{"formula": "an isolated pair of neutral P and Lu atoms", "case": "lowest electronic state found, relative to the separate atoms", "xc": "scalar-relativistic MP2", "remark": "not checked against measurements; less sure, as one determinant describes the pair poorly", "E_int at R = 1.4 Å [eV]": 19.35}